First-principles data

unsupported 5-cation-layer ZrO2 (111) slab cleaved from the cubic Fm-3m phase, at +1.5% biaxial strain, bare, held to its symmetry
functional: r2SCAN+rVV10
remark: not checked against measurements
xx component of the bulk stress tensor at equal strain (x along the 7.29 Å in-plane cell vector, positive for tension): 4.50 GPa
in-plane normal stress of the equally strained bulk transverse to the 7.29 Å lattice vector (positive in tension): 4.50 GPa
σ_12 magnitude for bulk material strained to match the film (axis 1 along the 7.29 Å cell edge, axis 2 in-plane): 0.00 GPa